Computed values

1. Sn3PtSc3 [C2/m, monoclinic]: r²SCAN V/N 22.2 Å^3/atom
2. HfZrNb2Si2 [I4mm]: r²SCAN (remark: metallic, and in good metals electrons carry most of the heat) bulk-to-shear modulus ratio 2.39, longitudinal elastic wave velocity (vl) 5.60 km/s, transverse acoustic velocity 2.90 km/s, Debye velocity 3.25 km/s, ΘD 370 K, κL,min 0.93 W/mK
3. PdBa2 [R3m, rhombohedral]: r2SCAN+rVV10 V/N 44.9 Å^3/atom
4. CaLaCuTe2Se [Cmcm]: r2SCAN+rVV10 effective mass of electrons 0.69 mₑ
5. IrSr4Cl3 [P2/c, monoclinic]: r2SCAN+rVV10 ⟨V_Bader⟩(Sr) 21.7 Å3, ⟨V_Bader⟩(Ir) 50.0 Å3, ⟨V_Bader⟩(Cl) 34.7 Å3
6. Zn2Pd9Ni [P4/mmm, tetragonal]: r²SCAN calculated Eg 0.00 eV
7. InZnCl3 [Cc, monoclinic]: r2SCAN+rVV10 VB1–VB2 splitting 0.00 eV
8. Ag3SbI2F6 [C2/m, monoclinic]: r²SCAN density of states effective mass for electrons 0.42 mₑ, conduction band effective density of states Nc at 300 K 6.8e+18 cm^-3, CB1–CB2 separation 1.96 eV, hole eff. mass 1.1 mₑ, hole DOS effective mass 1.6 mₑ, valence band effective density of states Nv at 300 K 5e+19 cm^-3
9. Te3Se [Pmmn, orthorhombic]: r2SCAN+rVV10 closest Te–Se contact distance 2.73 Å, Te–Te nearest-neighbor distance 3.04 Å
10. In5AgZr2 [Pbam, orthorhombic]: r²SCAN volume-normalized absorption cross section of a small nanosphere in water (400–700 nm) 12 μm²/μm³, volume-normalized absorption cross section of a small nanosphere in water (700–1350 nm) 5.2 μm²/μm³
11. CeNa2K2O4 [C2/m, monoclinic]: HSE06 calculated smallest valence-to-conduction band separation at the same k-point 3.73 eV, calculated fundamental gap including spin–orbit effects 3.66 eV
12. NbWMo [Fmm2]: r²SCAN hyperbolic bandwidth 0.00 eV, mean interband ε″ (800–2500 nm) 39
13. Tl2PbPu3O12 [P-1]: r2SCAN+U calculated Eg 1.40 eV
14. Ta4W3Ir [Pmmm]: r²SCAN volume-normalized absorption cross section of a small nanosphere in water (400–700 nm) 12 μm²/μm³, volume-normalized absorption cross section of a small nanosphere in water (700–1350 nm) 3.6 μm²/μm³
15. Sb8Se3 [R-3m]: r2SCAN+rVV10 C11 95.2 GPa, C12 30.1 GPa, C13 26.1 GPa, C33 34.8 GPa, C44 32.5 GPa, C14 -17.3 GPa
16. PtPdSe4 [C2/m, monoclinic]: r2SCAN+rVV10 electron occupation of the 4d subshell per palladium atom 8.8, occupied Pd 4d band center relative to the Fermi level -4.09 eV, electron occupation of the 5d subshell per platinum atom 8.4, occupied Pt 5d band center relative to the Fermi level -4.36 eV, electron occupation of the 4p subshell per selenium atom 4.3, occupied Se 4p band center relative to the Fermi level -3.78 eV
17. Fe2HoGe2 [I4/mmm, tetragonal]: r²SCAN ⟨V_Bader⟩(Ho) 15.9 Å3, ⟨V_Bader⟩(Fe) 13.5 Å3, ⟨V_Bader⟩(Ge) 19.8 Å3
18. Ga2Pt4NiSc [P4/mmm, tetragonal]: r²SCAN saturation magnetic polarisation Js 0.037 T, Fermi-level spin polarization 11 %
19. NiCoZr2 [P-1, triclinic]: r²SCAN hyperbolic bandwidth 0.00 eV, mean interband ε″ (800–2500 nm) 42
20. Zn4AuCa2Si3 [P-4m2, tetragonal]: r²SCAN formation energy per atom -0.37 eV per atom
21. BaK2GeSe4 [I-42m, tetragonal]: r2SCAN+rVV10 K-site Vzz -3.03 ×10²¹ V/m², EFG asymmetry parameter η at the K site 0.34, magnitude of e²qQ/h at the K site 4.42 MHz, highest NQR transition frequency for K 2.25 MHz, Ba-site Vzz -15.1 ×10²¹ V/m², EFG asymmetry parameter η at the Ba site 0.00
22. LiNp4O12 [P-1]: r²SCAN density of states effective mass for electrons 2.9 mₑ, conduction band effective density of states Nc at 300 K 1.2e+20 cm^-3, energy difference from the first conduction band to the next with the same spin 0.02 eV, energy offset to the CBM of the other spin channel 0.10 eV, hole eff. mass 29 mₑ, hole DOS effective mass 12 mₑ
23. MnCr4V5 [P4/mmm, tetragonal]: r²SCAN unscreened Drude ħω_p 5.29 eV, minimum unscreened plasma energy over polarizations 4.35 eV, lowest-energy plasmon 10.37 eV, total solar absorptance of an opaque surface 43 %, luminous transmittance T_lum for a 10 nm thin film 15 %, hyperbolic bandwidth 0.00 eV
24. Mg4IrPtAl2 [P-6m2]: r²SCAN calculated fundamental gap including spin–orbit effects 0.00 eV